First-principles data

harmonic transition-state theory on optB88-vdW//rev-vdW-DF2 run on surface reaction CpAl(CH₃CH(CH₂)CH₃)2(ads) → Al(CH₃CH(CH₂)CH₃)2(ads) + Cp(ads) on Al/Rh-terminated RhAl(110) (remark: the same calculation in rev-vdW-DF2 missed its lab check on barriers; an adsorbate's ring lies on the surface, and has nearly left its metal; no saddle was found on the path) finished: base-10 logarithm of the forward reaction rate constant in s⁻¹ at 200 °C = 12.9, base-10 logarithm of the forward reaction rate constant in s⁻¹ at 300 °C = 13.0, base-10 logarithm of the forward reaction rate constant in s⁻¹ at 400 °C = 13.0